Calculated properties

Al diffusion along the Σ5(310)[001] STGB in fcc Cu was studied in PBEsol (remark: the same calculation in r2SCAN missed its lab check), where its activation energy for migration of the Al–vacancy pair on Cu sites along [001] equals 0.66 eV, its activation energy for migration of the Al–vacancy pair on Cu sites along [1-30] equals 0.83 eV and its migration activation energy Em of interstitial(cy) Al parallel to [001] equals 0.62 eV.